{"compound": "gaseous BCl3(thf)⁺", "system": "doublet, cation of: trichloro(tetrahydrofuran)boron", "method": "ωB97X-D3(BJ)", "∠(Cl–B–O)_max [deg]": 114}